Computed values

With LDA on r2SCAN+rVV10 geometries, we obtain for the Pt(111)/w-Al₀.₆₇Sc₀.₃₃N(0001)/Pt(111) capacitor in short circuit (8 cation monolayers, zigzag cation ordering, fcc Pt electrodes strained to the film's in-plane lattice, abrupt single-domain, every outermost cation at the top interface swapped for Sc, P pointing from the top interface toward the bottom one) (remark: not checked against measurements) a change in the top electron barrier on going from the stoichiometric to the off-stoichiometric interface of 0.39 eV.
With r2SCAN+rVV10//rev-vdW-DF2, we obtain for SiCl3 adsorbed on Si-terminated Mo3Si(110) precovered with 5.9 Si per nm² (1.35 nm² cell) (remark: the same calculation in rev-vdW-DF2 missed its lab check on clean surfaces) a formation energy E_f with respect to gaseous HCl, SiH₄ and H₂ of -2.97 eV and an E_ads − E_ads(clean surface), positive if weaker of 0.78 eV.
Calculations on the band of the antisymmetric Si-C stretch of CH3 bonded to Si (mixed with the rock of CH3 bonded to Si; 2 modes per cell) at the reacting site after the step O-H* + SiMe3(NMe2) → O-SiMe3* + HNMe2 on hydroxylated (0001) surface of wurtzite ZnO with 5.6 bridging OH groups per nm² (1.1 nm² surface cell) with r2SCAN+rVV10 (remark: such values missed their lab check in r2SCAN+rVV10; the slab has an unscreened polarization field; the product may have lower forms) yield an ω_harm (lowest mode of the band) of 661 cm^-1 and an upper end of the band's harmonic frequency range of 675 cm^-1.
Calculations on a surface O atom (bonded to H and 3 Y; 0.2 Å above the adsorbate-free surface's top heavy atom) beside reacted HCl (split into Cl (on Y) and H (on O)) on bare (111) surface of cubic bixbyite Y₂O₃ (adsorbed at a surface density of 0.52 × 10¹⁴ per cm²) with PBEsol ΔSCF on r2SCAN+rVV10 geometries (remark: its lab check passed, but had no case like this; other products may be lower) yield an EB(O 1s) (adsorbate-free surface E_vac = 0, calibrated to one experimental line) of 536.50 eV and an EB(O 1s) − EB(substrate O 1s) of 2.45 eV.
With r2SCAN on r2SCAN+rVV10 geometries, we obtain for an N atom (bonded to 2 C and Si; N-C 1.46 to 1.47 Å, N-Si 1.72 Å) of intact adsorbed SiH2(NEt2)2 on Ru(0001), with a full layer of H in fcc hollows (coverage 0.63 per nm²) (remark: at best metastable, as a reacted form is lower) an atoms-in-molecules (AIM) charge on N in the ground state of -1.54 e, a final-state Bader charge of N, including the core-hole charge of -1.33 e and a Bader electrons gained by the adsorbate upon core-hole creation (overestimates the charge transfer) of 0.55.
With DFT (r2SCAN), we obtain for the Ta_Mo + N_i defect complex in Mo (space group #229) (108-atom host supercell) (remark: not checked against measurements; only an order of magnitude, with no vibrational entropy) an equilibrium log₁₀[c_pair/(c1 c2)] in dilute solution at 100 °C (c1 and c2 for unpaired atoms, all concentrations per host atom) of 4.0 and an equilibrium log₁₀[c_pair/(c1 c2)] in dilute solution at 400 °C (c1 and c2 for unpaired atoms, all concentrations per host atom) of 2.5.
With hybrid DFT (HSE06), we obtain for As on Al's site near the interface of Al2O3 on cation-terminated In0.5Ga0.5As(001) (2.1 Å into the amorphous Al2O3 from interface 1, the upper cation-terminated (001) face of In0.5Ga0.5As against Al2O3, at a site bonded to 6 O) (remark: one site in one model) a net spin moment, q = +2 of 0.00 μ_B, a shortest bond length of the As atom, to O, charge state +2 of 1.729 Å and an IAO atomic charge of As for the defect in charge state +2 of 2.00 e.
Calculations on the reaction Al(CH3)2Cl* → Al(CH3)2* + Cl* on Al/Ni-terminated NiAl(110) precovered with 22.4 Ni per nm² (0.94 nm² cell) with r2SCAN+rVV10//rev-vdW-DF2 (remark: this method puts whole depositions too far uphill; the surface itself rearranges; may include the slab's own magnetism; the program warned about an electronic state; the layer rearranges into a higher form than its reference, and a lower one may exist; an adsorbed state may be short-lived; the layer rearranges into a lower form than its reference) yield a ΔE_rxn (species adsorbed separately) of 0.06 eV.